r2SCAN+rVV10 predicts that BaTe$_5$ (space group Cmmm) has a states at the Fermi level of 0.48 per eV per atom.

r2SCAN gives In$_6$MoO$_{12}$ (space group R$\bar{3}$) an elastic constant (C11) of 248 GPa, an elastic constant (C12) of 132 GPa, an elastic constant (C13) of 126 GPa, an elastic constant (C33) of 289 GPa, an elastic constant (C44) of 79.6 GPa and an elastic constant (C14) of -15.0 GPa.

r2SCAN predicts that LaBiO$_4$ (space group P2$_1$/c) has an electrons per atom (filled shells, Bi 6p) of 1.1, a band centre from the valence band top (filled shells, Bi 6p) of -3.64 eV, an electrons per atom (filled shells, O 2p) of 4.9 and a band centre from the valence band top (filled shells, O 2p) of -1.55 eV.

r2SCAN predicts that YZn$_3$Ga$_2$ (space group C2/m) has a resistivity times mean free path along worst axis of 27.4 ×10⁻¹⁶ Ω m².

r2SCAN gives K$_2$MgOs$_3$O$_{12}$ (space group R$\bar{3}$m) a formation energy of -1.5 eV/atom.

r2SCAN gives RhPd$_2$Zn$_3$Ga$_3$ (space group P$\bar{6}$2m) a shear modulus of 31.2 GPa, a Young's modulus of 86.2 GPa, a Poisson ratio of 0.38, a density of 9.07 g/cm³, a hydrostatic bulk modulus of 110 GPa and a universal anisotropy index of 1.2.

r2SCAN gives NaZnPO$_4$ (space group P2$_1$/c) an electron density of states mass of 0.50 m_e, an effective density of conduction states at 300 K of 8.8e+18 per cm³, a distance to the next conduction band of 1.48 eV, a hole mass of 5.7 m_e, a hole density of states mass of 7.7 m_e and an effective density of valence states at 300 K of 5.3e+20 per cm³.

r2SCAN predicts that YAu4Ga (space group P2/m) has a field gradient Vzz (Y) of -3.69 ×10²¹ V/m², a field gradient's asymmetry (Y) of 0.06, a field gradient Vzz (Ga) of 8.82 ×10²¹ V/m², a field gradient's asymmetry (Ga) of 0.31, a quadrupole coupling size (Ga) of 36.5 MHz and a highest NQR line (Ga) of 18.5 MHz.

r2SCAN gives Ca$_3$AgAl$_3$ (space group C2/m) a calculated band gap of 0.0 eV.

r2SCAN gives LaPd$_2$Al$_2$ (space group P4/nmm) an absorption of a small sphere in water (400 to 700 nm) of 32 μm²/μm³ and an absorption of a small sphere in water (700 to 1350 nm) of 4.9 μm²/μm³.

r2SCAN+U predicts that Cs$_2$KV$_2$F$_7$ (space group I4/mmm) has a formation energy of -3.0 eV/atom.

r2SCAN+rVV10 gives TaNb$_2$WSe$_8$ (space group Imm2) an electrons per atom (filled shells, Ta 5d) of 3.9, an electrons per atom (filled shells, Nb 4d) of 4.1, a band centre from the Fermi level (filled shells, Nb 4d) of -2.83 eV, an electrons per atom (filled shells, W 5d) of 4.9, a band centre from the Fermi level (filled shells, W 5d) of -2.78 eV and an electrons per atom (filled shells, Se 4p) of 4.3.